[r2SCAN-D4//ωB97X-D3(BJ)] TaCl₅ + TaCl₅ fragmentation channel of gas-phase (TaCl₅)2 (remark: not checked against measurements): D_0 = 0.61 eV
[r²SCAN] amorphous InGaZnO_x (In/Ga/Zn molar ratio 1/4/1), Ga atom (bonded to 5 O; 2.70 Å from the defect) at an O vacancy holding two H (charge +2; as one H on metal and a hydroxyl; the missing O was bonded to 1 In and 2 Ga; nearest metals Ga at 1.6 Å, Ga at 2.0 Å, In at 2.6 Å, Ga at 3.2 Å and Ga at 3.3 Å) (remark: such values missed their lab check; a learned potential made the glass): ⁷¹Ga quadrupole coupling constant (C_Q) = -24.3 MHz, quadrupole asymmetry parameter η = 0.17
[r2SCAN with a full core hole] amorphous InGaZnO_x (In/Ga/Zn molar ratio 1/1/2), O atom (neighbours Ga at 1.83 Å (which has 4 O), Zn at 1.87 Å (4 O), Zn at 1.93 Å (4 O)), no defects, quench #4, broadening = 1 eV, energy calibrated to expt. ZnO peak (remark: not checked against measurements; a learned potential made the glass): O K-edge σ_abs at peak 1 of 2 = 1.17 Mb, σ_peak (O K-edge, 2nd of 2 peaks) = 0.58 Mb
[LC-ωPBE-D3(BJ)/SMD//B3LYP-D4] oxidation of a model Si(100) site by H₂O₂ in water (Si-Si bond of SiF₂-Si, edge of a Si10 cage with H caps), stepwise oxidative pathway, 1 M etchant, 3 added explicit waters (remark: this method missed its lab check; the change with temperature is unreliable): log₁₀(k_TST/s⁻¹) per bond (80 °C, [etchant] = 1 M) = 0.1
[transition-state theory on rev-vdW-DF2//r2SCAN+rVV10] amorphous SiO2 with 4.1 OH per nm², TaCl5 adsorbed, 1.45 nm² cell, gas at 10 Pa (remark: not checked against measurements; one patch of a glass that a learned potential made; the slab has a lower form): log10(equilibrium coverage) of the molecularly adsorbed species at 250 °C, as a fraction of sites and with reactions neglected = -4.8
[r2SCAN+rVV10] rearranged form of amorphous Si3N4 with NH2 and NH, periodic surface cell, 1.16 nm² in area (remark: one patch of a glass that a learned potential made): valence band maximum of the slab's upper half relative to vacuum = -5.07 eV, LUMO level of the upper half of the slab relative to vacuum = -0.88 eV
[ωB97M-V//ωB97X-D3(BJ)] gas-phase dissociative electron attachment e⁻ + Ta(O)Me → TaMe + O⁻ (remark: not checked against measurements; spin-contaminated): thermodynamic threshold (T = 0 K) = 6.34 eV
[ωB97M-V without VV10//ωB97X-D3(BJ)] gaseous LiCl, name: lithium chloride (remark: not checked against measurements): static isotropic electronic polarizability α_iso = 4.05 Å³
[HSE06] diamond cubic Si [Fd-3m], Sn on Si's site next to Zn on Si's site, charge -1, spin 1/2, about C3v symmetry, nucleus: Si with 3 Si at 2.34 to 2.35 Å and 1 Sn at 2.53 Å, 2.53 Å from the atom with the most spin, mean of 3 alike (remark: the isotropic part lacks core polarization): weakest principal silicon-29 hyperfine coupling = 0.34 MHz, median-magnitude eigenvalue of A(²⁹Si) = -0.76 MHz, ²⁹Si principal hyperfine coupling constant of largest magnitude = -11.3 MHz
[r2SCAN+rVV10] cluster of 6 Ag atoms on the bare InP(110) surface, minimum-energy configuration found, non-reacted with the surface (remark: this method missed its lab check; may include a change of the surface itself; a larger cell may hold a lower, longer shape; rests on an intact structure that is metastable against reacting with the surface): energy to remove one atom from the cluster as an isolated adatom = 0.55 eV
[r2SCAN with spin–orbit coupling] La-Pd-Pb compound LaPdPb [P6̄2m, No. 189], after r2SCAN structural relaxation: ballistic conductance per unit area across the (0001) plane = 0.242 ×10¹⁵ S/m², ballistic conductance per unit area across the (101̄0) plane = 0.134 ×10¹⁵ S/m², ballistic conductance per unit area across the (112̄0) plane = 0.135 ×10¹⁵ S/m², ballistic conductance per unit area across the (101̄1) plane = 0.229 ×10¹⁵ S/m²
[PBE0-D3(BJ)//ωB97X-D3(BJ)] electron-impact ion-pair formation from gas-phase AlCl₂(NiPr₂) yielding AlCl₂⁻ and rearranged NiPr₂⁺ (remark: not checked against measurements): thermodynamic threshold (T = 0 K) = 6.67 eV
[LAK on r2SCAN geometries] amorphous InGaZnO_x (In/Ga/Zn molar ratio 3/1/2), O atom (bonded to 2 In and 1 Zn; to 3 In and 1 Zn without the defect; 2.73 Å from the defect) at an O vacancy holding one H (charge -1; as H on metal; the missing O was bonded to 3 In; nearest metals In at 1.5 Å, In at 2.2 Å, Ga at 2.5 Å, In at 2.7 Å and In at 3.5 Å) (remark: such values missed their lab check; a learned potential made the glass; it may ionize in a larger cell; metals trap two of the electrons, and in HSE06 such forms are almost never as stable as charge +1; includes a lasting rearrangement of the glass): C_Q(¹⁷O) = 1.37 MHz
[PBE0-D3(BJ)] gaseous ReO3(OEt): shortest Re-O bond in the coordination sphere of the central atom = 1.692 Å, longest Re–O coordination distance at the Re center = 1.835 Å, intrinsic atomic orbital charge on the central Re = 2.10 e, q_Bader(Re), central atom = 2.94 e
[HSE06] near-interface oxygen vacancy in a-HfO₂/a-InGaZnO₄, 2.6 Å into the amorphous InGaZnO4 from interface 2, total charge +2, reaction: H in the O vacancy + H on a nearby anion → the vacancy + H2 (remark: one path at one site in one model; the end was held apart, and is no minimum; the H2 is bound to the site; not checked against measurements): total-energy change from initial to final state = 1.70 eV
[LDA] perovskite modification of SrTiO₃, (111) film at +0.5% biaxial strain, space group Cc, pseudocubic axes a ≤ b ≤ c (remark: not checked against measurements; functionals disagree on how polar it is; omits the quantum motion that keeps real SrTiO3 non-polar): average Ti polar off-centering along a = 0.016 Å, mean polar off-centring of titanium along the b axis = 0.017 Å, average polar displacement of Ti along c = 0.017 Å
[ωB97M-V/SMD//B3LYP-D4] the aqueous cleavage of the Si-N bond of Si(OH)3-NHSiH3 (a cluster model of silicon nitride) by HO2⁻ (keeping its O-O bond), 3 further explicit waters, etchant at 1 mol/L, associative path (remark: this method missed its lab check; ωB97M-V's Si-N barriers are far below those from measured etch rates): ΔG‡ at 25 °C (maximum rise in G from the reactants or any prior minimum) = 52.0 kJ/mol, log₁₀(k_TST/s⁻¹) per bond (25 °C, [etchant] = 1 M) = 3.7, log10 k_Eyring (second order, per bond, k in L mol⁻¹ s⁻¹, dilute limit, 25 °C) = 6.0
[harmonic transition-state theory on r2SCAN+rVV10//rev-vdW-DF2] dissociation of adsorbed CH₃NH₂ into CH₂NH₂* and H* on Al-terminated Al₃Ti(110) (remark: the same calculation in rev-vdW-DF2 missed its lab check on barriers): log10(k_f/s⁻¹) at 200 °C = -4.4, log10(k_f/s⁻¹) at 300 °C = -1.4, log10(k_f/s⁻¹) at 400 °C = 0.6, base-10 logarithm of the reactive sticking coefficient at 300 °C = -8.5
[RPBE on rescaled r2SCAN geometries] AuAl2 [Fm-3m], O trapped at a vacancy of Au, O next to 3 Al, including the vacancy's formation, O taken from H2O with release of H2, removed Au referred to the pure element (remark: not checked against measurements): solution energy without ZPE correction = 1.89 eV, solution energy including r2SCAN zero-point energy = 1.67 eV
[r²SCAN] amorphous In-Ga-Zn oxide (In:Ga:Zn = 2:3:1), O atom (bonded to 3 In and 1 Ga; 3.78 Å from the defect) at interstitial H (charge -1; as H on metal; nearest metals In at 1.8 Å, In at 2.1 Å, Ga at 2.9 Å, In at 3.0 Å and Ga at 3.4 Å) (remark: such values missed their lab check; a learned potential made the glass; usually not the lowest form at this charge): C_Q(¹⁷O) = -2.44 MHz, quadrupole asymmetry parameter η = 0.80
[r2SCAN+rVV10] bare W(110), MoO2Cl2 adsorbed on a full inhibitor layer of pyridine (bound by pyridine → C5H4N* + ½ H2; 4.7 per nm²), less one molecule per cell,, 1.48 nm² cell (remark: it binds more strongly between the inhibitors; the adsorbed precursor has a lower state, perhaps behind a barrier; the inhibitors move aside, over an unknown barrier): d_min(Cl_molecule–W_surface) = 2.45 Å, shortest distance from the molecule's Mo to an inhibitor's N = 2.13 Å, z(Mo, precursor) − z(top heavy atom, undisturbed layer) = -0.5 Å, net Bader charge on the adsorbed molecule = -0.45 e
[harmonic transition-state theory on r2SCAN+rVV10//rev-vdW-DF2] dissociation of adsorbed SiCl₃OCH₃ into adsorbed CH₃O and SiCl₃ on the Si-terminated NbSi₂(101̄2) surface (remark: the same calculation in rev-vdW-DF2 missed its lab check on barriers; DFT didn't follow the whole path): log10(k_f/s⁻¹) at 200 °C = 6.2, log10(k_f/s⁻¹) at 300 °C = 7.1, log10(k_f/s⁻¹) at 400 °C = 7.7, log10(k_rev/s⁻¹) at 300 °C, per site at unit coverages = 0.4, base-10 logarithm of the reactive sticking coefficient at 300 °C = -5.8
[r2SCAN with spin–orbit coupling] La3B2N4 [Immm], r2SCAN structure, axes a < b < c: ballistic conductance per unit area across the (111) plane = 0.190 ×10¹⁵ S/m²
[B3LYP-D4/C-PCM] the second transition state in the aqueous cleavage of the Zr-N bond of ZrF3-NHZr(OH)3 (a cluster model of the oxidised surface of a nitride of Zr) by F⁻, 3 further explicit waters, etchant at 1 mol/L, a path on which the metal first binds the new group; at this point: Zr-N breaks: Zr-N bond distance (bond to the leaving group) = 3.513 Å, modulus of the imaginary frequency ω_i = 108 cm⁻¹
[r2SCAN on HSE06 geometries] wurtzite zinc(II) oxide, vacancy–Cu complex (v_Zn–Cu_Zn), charge -2, spin 1/2, about Cs symmetry, nucleus: O with 4 Zn at 1.96 to 1.99 Å, 4.87 Å from the atom with the most spin, mean of 2 alike (remark: the sign means little, as η is near 1): nuclear quadrupole coupling constant of ¹⁷O = -0.27 MHz
[a collision-limit estimate on CCSD(T)//PBE0-D3(BJ)] gas-phase reaction Ag(guan) → Ag + guan, guan: N,N'-diisopropyl-2-dimethylamidoguanidinato (remark: not checked against measurements; the program warned about an electronic state): common logarithm of an upper bound on the high-pressure-limit rate constant in s⁻¹ at 200 °C = -7.5, common logarithm of an upper bound on the high-pressure-limit rate constant in s⁻¹ at 300 °C = -3.3, common logarithm of an upper bound on the high-pressure-limit rate constant in s⁻¹ at 400 °C = -0.3
[optB88-vdW//rev-vdW-DF2] elementary step cyclo[C(CH₂CH₂)CHCHCHCHCH]* + O* -> cyclo[C(CHCH₂)CHCHCHCHCH]* + OH* on the Ru(101̄5) surface (remark: the same calculation in rev-vdW-DF2 missed its lab check; a lower path, on which other bonds change too, may exist): E_act vs. separately adsorbed reactants = 1.69 eV
[r2SCAN+rVV10] amorphous Ta₂O₅ with 4.7 OH/nm², reaction [C4H9O3P]H* + Hf(NMe2)4 → [C4H9O3P]Hf(NMe2)3* + HNMe2 (Hf(NMe2)4 = tetrakis(dimethylamido)hafnium) at a full inhibitor layer of butylphosphonic acid (bound by BuPO3H2 + OH* → PC4H10O3* + H2O; 4.7 per nm²), 1.27 nm² of surface per supercell (remark: not checked against measurements; an unconfirmed saddle; one patch of a glass that a learned potential made; the slab has a lower form): apparent activation energy relative to the separated reactants = 0.22 eV, activation barrier from the adsorbed state = 0.95 eV
[RPBE] C grain boundary diffusion along the Σ9 (221)[11̄0] symmetric tilt boundary in fcc Rh (remark: the same calculation in r2SCAN missed its lab check): excess energy of C on a substitutional site over the most favorable C configuration there = 1.18 eV, energy difference between interstitial C and the most stable state of C there = 0.00 eV
[PBEsol + Kubo-Greenwood] Sc-Al compound ScAl [Pm3̄m, No. 221], randomly placed Sc atoms on Al sites, concentration 12% on the aluminum sublattice, 6.1 per 100 sites overall, frozen ions, orientationally averaged (remark: not checked against measurements; run without spin, though such a defect may be magnetic): residual electrical resistivity = 136 uOhm cm, specific residual resistivity of the defects ρ_0/c = 22 μΩ cm per % of sites
[PBEsol on r2SCAN geometries] Rh substituting for Mo in amorphous MoN, avg. over sites (remark: not checked against measurements; a learned potential made the glass): substitutional energy with respect to bulk rhodium and bulk molybdenum = 1.58 eV
[PBEsol ΔSCF on r2SCAN geometries] hafnium zirconate [Pc, No. 7], vacancy–Ga complex (v_O–Ga_Hf), polar orthorhombic phase, Hf and Zr in alternate (001) planes, charge +1, on the O site with 2 Hf at 2.04 to 2.14 Å and 1 Zr at 2.17 Å, atom: Hf with 6 O at 2.05 to 2.17 Å, 2.3 Å from the defect (remark: such values missed their lab check, which had only other elements; the frozen core may make Hf's shifts 10 to 20% too large): E_B(Hf 4f) − E_B(Hf 4f, perfect crystal) = 0.34 eV